First-principles data

BaBiNaO$_6$Ti [F$\bar{4}$3m], (001) plane strained biaxially by +1% | LDA (VWN) | calculated band gap 0.79 eV